Calculated properties

Fe₂CoNi [#123], -0.5% biaxial strain parallel to (001); LDA; near-Fermi-level density of states (DOS, window half-width ≈ 0.2 eV): 1.363 states/eV per atom; degree of spin polarisation around EF: -77.01 %; largest on-site spin moment: 2.646 μB
TaNbSiGe [#25]; PBEsol; near-Fermi-level density of states (DOS, window half-width ≈ 0.2 eV): 0.376 states/eV per atom